formula	space group	system	method	median free path (heat carriers) [nm]	median speed (heat carriers) [km/s]	median lifetime (heat carriers) [ps]
Cu2B2Se3S	C2, No. 5	T = 600 K	r2SCAN meta-GGA	55	3.0	16
cobalt titanium fluoride (CoTiF6)	R-3, No. 148	T = 600 K	r2SCAN+U	4.2	2.7	1.5
magnesium silicide (Mg9Si5)	P63/m, No. 176	T = 600 K	r2SCAN meta-GGA	8.8	4.2	1.9
aluminum chromium selenide (AlCrSe3)	Pnma, No. 62	T = 600 K	r2SCAN meta-GGA	48	2.1	22